First-principles data

HSE06 hybrid DFT gives the C_Al–C_O center in alpha-alumina (space group R-3c, #167) (charge 0, spin 1/2, about C1 symmetry, nucleus: O with 4 Al at 1.86 to 1.98 Å, 2.78 Å from the atom with the most spin) a ¹⁷O principal hyperfine coupling constant (smallest in magnitude) of -9.95 MHz, a principal component of A(¹⁷O) with the second-largest magnitude of -10.0 MHz, a principal component of A(¹⁷O) with the largest absolute value of -28.2 MHz and an A_iso^core(¹⁷O) of 4.62 MHz.
HSE06 hybrid DFT gives C on O's site next to Ge on Zr's site in monoclinic ZrO2 (space group P21/c) (charge -1, spin 1/2, on the O site with 4 Zr at a mean 2.21 Å, about C1 symmetry, nucleus: O with 3 Zr at 2.04 to 2.15 Å, 2.71 Å from the atom with the most spin) (remark: this charge is never the stable one) a ¹⁷O principal hyperfine coupling constant (smallest in magnitude) of -4.85 MHz, a principal component of A(¹⁷O) with the second-largest magnitude of -5.33 MHz, a principal component of A(¹⁷O) with the largest absolute value of -12.9 MHz and an A_iso^core(¹⁷O) of 1.78 MHz.
HSE06 hybrid DFT predicts that the B_Mg–B_Mg center in periclase (magnesium oxide) (charge +1, spin 1/2, about C2 symmetry, nucleus: O with 6 Mg at 2.01 to 2.15 Å, 4.04 Å from the atom with the most spin, mean of 2 alike) (remark: this charge is never the stable one) has a ¹⁷O principal hyperfine coupling constant (smallest in magnitude) of -0.93 MHz, a principal component of A(¹⁷O) with the second-largest magnitude of -0.94 MHz, a principal component of A(¹⁷O) with the largest absolute value of -2.05 MHz and an A_iso^core(¹⁷O) of 0.21 MHz.
HSE06 hybrid DFT predicts that the F_O–F_O center in hafnon (hafnium silicate) (charge +1, spin 1/2, about C2 symmetry, nucleus: O with 1 Si at 1.63 Å and 2 Hf at 2.19 to 2.24 Å, 1.63 Å from the atom with the most spin, mean of 2 alike) (remark: this charge is never the stable one) has a ¹⁷O principal hyperfine coupling constant (smallest in magnitude) of -31.5 MHz, a principal component of A(¹⁷O) with the second-largest magnitude of -31.6 MHz, a principal component of A(¹⁷O) with the largest absolute value of -51.6 MHz and an A_iso^core(¹⁷O) of 4.46 MHz.